a-InZnO (In:Zn = 5:1), O atom (neighbours Zn at 2.00 Å (which has 5 O), In at 2.09 Å (6 O), In at 2.12 Å (6 O); 2.66 Å from the defect) at an O vacancy (charge +2; the missing O was bonded to 4 In; nearest metals In at 2.0 Å, In at 2.5 Å, In at 2.9 Å, In at 3.0 Å and Zn at 3.2 Å), 1 eV broadening, energies calibrated against the measured ZnO peak by LAK with a full core hole on r²SCAN geometries (remark: such values missed their lab check; a learned potential made the glass; includes a lasting rearrangement of the glass) -> onset of the O K-edge absorption (where the cross-section reaches 0.25 Mb) 530.85 eV, centroid of the O K-edge absorption (over 528 to 548 eV) 538.29 eV, peak energy of the O K-edge absorption (1st of 2 peaks) 533.0 eV, peak energy of the O K-edge absorption (2nd of 2 peaks) 538.3 eV
amorphous multicomponent oxide with In, Ga and Zn cations in a mole ratio of 2:1:3, O atom (neighbours Ga at 1.93 Å (which has 5 O), Zn at 1.96 Å (4 O), Zn at 2.07 Å (5 O), In at 2.30 Å (6 O)), sample 5, generated by quenching, no defect introduced, smeared by 1 eV, energy axis anchored to the peak position measured for ZnO by r²SCAN with a full core hole (remark: such values missed their lab check; a learned potential made the glass) -> onset of the O K-edge absorption (where the cross-section reaches 0.25 Mb) 532.09 eV, centroid of the O K-edge absorption (over 528 to 548 eV) 538.68 eV, peak energy of the O K-edge absorption (1st of 4 peaks) 534.0 eV, peak energy of the O K-edge absorption (2nd of 4 peaks) 537.5 eV, peak energy of the O K-edge absorption (3rd of 4 peaks) 539.8 eV, peak energy of the O K-edge absorption (4th of 4 peaks) 543.4 eV
amorphous multicomponent oxide with In, Ga and Zn cations in a mole ratio of 1:4:1, O atom (neighbours Ga at 1.84 Å (which has 5 O), Ga at 1.89 Å (5 O), Ga at 2.01 Å (6 O)), sample 3, generated by quenching, no defect introduced, smeared by 1 eV, energy axis anchored to the peak position measured for ZnO by r²SCAN with a full core hole (remark: such values missed their lab check; a learned potential made the glass) -> onset of the O K-edge absorption (where the cross-section reaches 0.25 Mb) 532.65 eV, centroid of the O K-edge absorption (over 528 to 548 eV) 538.91 eV, peak energy of the O K-edge absorption (1st of 3 peaks) 535.2 eV, peak energy of the O K-edge absorption (2nd of 3 peaks) 538.1 eV, peak energy of the O K-edge absorption (3rd of 3 peaks) 539.8 eV
amorphous In-Zn oxide (In:Zn = 1:2), O atom (neighbours Zn at 1.99 Å (which has 4 O), In at 2.09 Å (6 O), In at 2.11 Å (5 O), In at 2.43 Å (6 O)), defect-free, quenched sample 7, 1 eV broadening, energy scale calibrated to ZnO's measured peak by r²SCAN with half a core hole (remark: such values missed their lab check; a learned potential made the glass) -> onset of the O K-edge absorption (where the cross-section reaches 0.25 Mb) 531.23 eV, centroid of the O K-edge absorption (over 528 to 548 eV) 538.68 eV, peak energy of the O K-edge absorption (1st of 3 peaks) 534.5 eV, peak energy of the O K-edge absorption (2nd of 3 peaks) 537.9 eV, peak energy of the O K-edge absorption (3rd of 3 peaks) 545.2 eV
amorphous In-Ga oxide (In:Ga = 2:1), O atom (neighbours In at 2.08 Å (which has 5 O), In at 2.13 Å (6 O), In at 2.27 Å (6 O), In at 2.47 Å (7 O)), defect-free, quenched sample 8, 1 eV broadening, energy scale calibrated to ZnO's measured peak by LAK with a full core hole on r²SCAN geometries (remark: such values missed their lab check; a learned potential made the glass) -> onset of the O K-edge absorption (where the cross-section reaches 0.25 Mb) 531.43 eV, centroid of the O K-edge absorption (over 528 to 548 eV) 538.22 eV, peak energy of the O K-edge absorption (1st of 4 peaks) 533.3 eV, peak energy of the O K-edge absorption (2nd of 4 peaks) 536.9 eV, peak energy of the O K-edge absorption (3rd of 4 peaks) 543.6 eV, peak energy of the O K-edge absorption (4th of 4 peaks) 547.2 eV
a-InGaO (In:Ga = 1:2), O atom (neighbours Ga at 1.83 Å (which has 4 O), Ga at 1.89 Å (4 O), In at 2.16 Å (4 O)), sample 4, generated by quenching, no defect introduced, smeared by 1 eV, energy axis anchored to the peak position measured for ZnO by LAK with a full core hole on r²SCAN geometries (remark: such values missed their lab check; a learned potential made the glass) -> onset of the O K-edge absorption (where the cross-section reaches 0.25 Mb) 532.54 eV, centroid of the O K-edge absorption (over 528 to 548 eV) 538.25 eV, peak energy of the O K-edge absorption (1st of 3 peaks) 534.5 eV, peak energy of the O K-edge absorption (2nd of 3 peaks) 536.6 eV, peak energy of the O K-edge absorption (3rd of 3 peaks) 543.3 eV
low-density amorphous structure of InGaZnO<sub>4</sub> at 5.24 grams per cubic centimetre, O atom (neighbours Zn at 1.83 Å (which has 3 O), Zn at 1.86 Å (4 O), Zn at 1.91 Å (4 O); 2.89 Å from the defect) at an O vacancy (charge +2; the missing O was bonded to 1 In, 1 Ga and 1 Zn; nearest metals Zn at 2.2 Å, Ga at 3.0 Å, Zn at 3.4 Å, In at 3.4 Å and Zn at 3.4 Å), 1 eV broadening, energies calibrated against the measured ZnO peak by r²SCAN with a full core hole (remark: such values missed their lab check; a learned potential made the glass; the structure isn't a minimum in HSE06; includes a lasting rearrangement of the glass) -> onset of the O K-edge absorption (where the cross-section reaches 0.25 Mb) 531.59 eV, centroid of the O K-edge absorption (over 528 to 548 eV) 538.72 eV, peak energy of the O K-edge absorption (1st of 2 peaks) 535.0 eV, peak energy of the O K-edge absorption (2nd of 2 peaks) 543.4 eV
amorphous In-Ga-Zn oxide (In:Ga:Zn = 2:3:1), random O atom, defect-free by r²SCAN with half a core hole (remark: such values missed their lab check; a learned potential made the glass) -> onset of the O K-edge absorption (where the cross-section reaches 0.25 Mb, with 1 eV broadening, calibrated to ZnO's measured peak, mean over the 3 sites where it's bonded to 1 In, 1 Ga and 1 Zn) 532.13 eV, centroid of the O K-edge absorption (over 528 to 548 eV, with 1 eV broadening, calibrated to ZnO's measured peak, mean over 64 sites) 538.90 eV, centroid of the O K-edge absorption (over 528 to 548 eV, with 1 eV broadening, calibrated to ZnO's measured peak, lowest of 64 sites) 538.40 eV, centroid of the O K-edge absorption (over 528 to 548 eV, with 1 eV broadening, calibrated to ZnO's measured peak, highest of 64 sites) 539.53 eV, scatter (1σ) of the centroid of the O K-edge absorption (over 64 sites) 0.27 eV, centroid of the O K-edge absorption (over 528 to 548 eV, with 1 eV broadening, calibrated to ZnO's measured peak, mean over the 7 sites where it's bonded to 2 Ga and 1 Zn) 539.12 eV
a-InZnO (In:Zn = 2:1), O atom (neighbours Zn at 1.90 Å (which has 4 O), In at 2.05 Å (5 O), In at 2.13 Å (5 O), Zn at 2.46 Å (5 O)), sample 8, generated by quenching, no defect introduced, smeared by 1 eV, energy axis anchored to the peak position measured for ZnO by r²SCAN with a full core hole (remark: such values missed their lab check; a learned potential made the glass) -> onset of the O K-edge absorption (where the cross-section reaches 0.25 Mb) 531.54 eV, centroid of the O K-edge absorption (over 528 to 548 eV) 538.42 eV, peak energy of the O K-edge absorption (1st of 3 peaks) 532.9 eV, peak energy of the O K-edge absorption (2nd of 3 peaks) 534.6 eV, peak energy of the O K-edge absorption (3rd of 3 peaks) 538.2 eV
amorphous In-Ga-Zn oxide (In:Ga:Zn = 3:2:1), O atom (neighbours Ga at 1.83 Å (which has 4 O), Zn at 2.00 Å (5 O), In at 2.38 Å (6 O), In at 2.38 Å (5 O); 2.33 Å from the defect) at an O vacancy (charge +2; the missing O was bonded to 1 In, 1 Ga and 2 Zn; nearest metals Ga at 2.3 Å, Zn at 2.3 Å, Zn at 2.5 Å, In at 2.6 Å and Zn at 3.1 Å), 1 eV broadening, energy scale calibrated to ZnO's measured peak by r²SCAN with a full core hole (remark: such values missed their lab check; a learned potential made the glass) -> onset of the O K-edge absorption (where the cross-section reaches 0.25 Mb) 532.11 eV, centroid of the O K-edge absorption (over 528 to 548 eV) 538.21 eV, peak energy of the O K-edge absorption (1st of 2 peaks) 533.9 eV, peak energy of the O K-edge absorption (2nd of 2 peaks) 543.1 eV